DFT results

Q: What does RPBE//r2SCAN+rVV10 give for a full inhibitor layer of butanethiol (bound by BuSH → C4H9S* + ½ H2) on Cu (110), bare (1.08 nm² cell, 5.6 molecules per nm²) (remark: r2SCAN+rVV10 missed its lab check on layers' densities and losses)?
A: The mean reaction energy per molecule is -0.25 eV and the reaction energy of putting back the most weakly held molecule is 0.03 eV.

Task: estimate the transition-state theory on HSE06-D3(BJ)//r2SCAN+rVV10 result for the reaction [C2H3O2]* + HfCp2Cl2 → Cl* + [C2H3O2]Hf(C5H5)2Cl* (HfCp2Cl2 = dichlorobis(cyclopentadienyl)hafnium) at a full inhibitor layer of acetic acid (bound by AcOH + OH* → C2H3O2* + H2O; 6.7 per nm²) on amorphous HfO₂ with 6.7 OH per 100 Å² of surface (1.19 nm² cell, gas at 10 Pa) (remark: not checked against measurements; a higher saddle may lie on the way; an unconfirmed saddle; in the adsorbed product the ligand only bridges to the surface; one patch of a glass that a learned potential made; the product can fall back, so it assumes a further step that takes 1 s; with estimated vibrations).
Answer: log10 of the net rate per site in s⁻¹, ignoring competing reactions (150 °C) -17.7, log10 of the net rate per site in s⁻¹, ignoring competing reactions (250 °C) -17.2 and log10 of the net rate per site in s⁻¹, ignoring competing reactions (350 °C) -16.9